| Compound | Symmetry | Functional | Bulk modulus B0 [GPa] | measured |
|---|---|---|---|---|
| triclinic Be11Si7O22N2 | P1, No. 1 | DFT (r2SCAN) | 189 | - |
| monoclinic ordered Hf0.5Zr0.5Cl4 | C2, No. 5 | r2SCAN+rVV10 | 24 | - |
| hexagonal GaGeSe | P63mc, No. 186 | r2SCAN+D4 | 36 | - |
| monoclinic Sn3TiGe4O16 | P2, No. 3 | DFT (r2SCAN) | 232 | - |
| BaZn3GeN4 | Cm | DFT (r2SCAN) | 124 | - |
| rhombohedral BiAlZnTe | R3m, No. 160 | r2SCAN+rVV10 | 48 | - |
| hexagonal titanium carbide | P63/mmc, No. 194 | DFT (r2SCAN) | 252 | TiC (cubic, Fm-3m): bulk modulus 242 GPa (polycrystal, 293 K) |
| orthorhombic Al2BeTe4 | Amm2, No. 38 | r2SCAN+rVV10 | 36 | - |
| tetragonal BiSnZnSr | I4/mmm, No. 139 | DFT (r2SCAN) | 38 | - |
| VSiO3 | R-3 | r2SCAN+U | 228 | - |
| Li3Hf5Co3Ni2Ge5 | C2 | r2SCAN+rVV10 | 154 | - |
| rhombohedral Pt2Te3 | R-3m, No. 166 | r2SCAN+D4 | 61 | - |